Simulation summary

| compound | symmetry | method | electron density-of-states effective mass [m0] | NC (300 K) [per cm³] | E_CB2 − E_CB1 [eV] | hole effective mass mp* [m0] | density of states effective mass of holes [m0] | NV (300 K) [per cm³] |
|---|---|---|---|---|---|---|---|---|
| triclinic C₃₄H₂₆O₄ | P1̄ | r2SCAN+rVV10 | 4.5 | 2.4e+20 | 0.22 | 3.9 | 5.8 | 3.5e+20 |